Compound, Space group, System, Theory, E_form [eV]
Hf3ZrO8, I-42m, "neutral O vacancy (next to 1 Hf and 1 Zr), 24-atom cell, from the pure elements", DFT-PBE, 5.99
TaSi3C4, P3m1, "neutral Si vacancy (site 2 of 3), 32-atom cell, from the pure elements", DFT-PBE, 5.50